Within LDA, the (0001) surface of TaW2Mo2 (R-3m) (13.7 Å film) is found to have a density of electronic states g(E) within roughly 0.2 eV on either side of the Fermi level of 0.776 states/eV per atom.
epsilon-Ti2N (No. 136) was studied in r2SCAN, where its lattice parameter along the a axis equals 4.943 Å, its c-axis lattice parameter equals 3.028 Å, its density equals 4.926 g cm⁻³, its average nearest-neighbor distance ⟨dNN⟩ equals 2.075 Å and its average distance between Ti and its 3 nearest neighbours equals 2.076 Å. Experimentally, it has a = 4.943, c = 3.036 Å (anti-rutile type, 298 K) and a density of 4.913 g/cm³ (X-ray density).
Within PBEsol, the (001) surface of LaSeO3F (P21/m) (20.1 Å film) is found to have a VBM depth below vacuum of 5.41 eV.
Within SCAN, a Se(Te) (q = 0) center (site 3 of 6) in Bi4Sb2Se3Te6 (No. 156) (simulation box of 60 atoms) is found to have a computed largest energy gap near the Fermi level of 0.249 eV and a computed E_gap (HOMO-LUMO) of 0.249 eV.
MnAgAl2 (P4/mmm) was studied in MS-B86bl (remark: doubtful: it includes the strain energy of another functional's geometry), where its ΔEf equals -0.23 eV/atom.
Within PBEsol, PtRbO6I (No. 149) (remark: without LO-TO splitting) is found to have a highest Γ-point phonon frequency of 645 cm⁻¹.
Cu2AuMg (No. 139) was studied in PBEsol, where its ΔEf equals -0.22 eV/atom.
A Va(B) (q = 0) center in Pd6Y2B (No. 123) (simulation box of 36 atoms) was studied in PBEsol, where its density of electronic states g(E) within roughly 0.4 eV on either side of the Fermi level equals 0.255 states/eV per atom.
MnSe(10-10) (No. 186) (10.8 Å slab) was studied in PBEsol (remark: not the ground state), where its surface energy equals 0.42 J/m^2.
Within LDA, chalcopyrite SnMgSb2(110) (9.2 Å slab) is found to have a VBM depth below vacuum of 4.99 eV.
The (100) surface of Ag2In3 (C2/m) (13.5 Å film) was studied in PBEsol, where its work function Φ equals 4.10 eV.
Al2Ag5 (No. 139) was studied in PET-MAD-S 1.6 (machine-learned potential), where its atomic volume equals 16.6 Å³ per atom.
A C(i) (q = 0) center in Ni3PtCa2 (No. 166) (simulation box of 24 atoms) was studied in PBEsol, where its density of electronic states g(E) within roughly 0.4 eV on either side of the Fermi level equals 0.676 states/eV per atom.
Within r2SCAN, F substituting for O (next to 3 Cd and 1 Cu) in CuCdZn2O4 (P3m1) (25% F) is found to have a density of electronic states g(E) within roughly 0.4 eV on either side of the Fermi level of 0.231 states/eV per atom, a net spin magnetic moment per cell of 0.000 Bohr magnetons and a maximum spin magnetic moment on a single atom of 0.000 Bohr magnetons.
A neutral Cl vacancy (2-fold site) in a sheet of AgAuCl4 (36-atom cell) was studied in r2SCAN (remark: doubtful), where its VBM depth below vacuum equals 6.98 eV.
HfTiVTa2C5 (Pm) was studied in MACE-MPA-0 (machine-learned potential), where its ΔEf equals -0.71 eV/atom.